Computed values

1. SrMoWS6 in C2/c: GGA-PBEsol volume 22.9 Å³ per atom
2. Rb2Se5 in C2/m: HSE mean electron effective mass 0.73 electron masses
3. trigonal ReCl6 in P-31m, (0001) in-plane biaxial strain of +1%: DFT-LDA net magnetic moment 0.00 μB per atom
4. tetragonal PbSnO3 in P4/mbm: GGA-PBEsol formation energy -1.48 eV per atom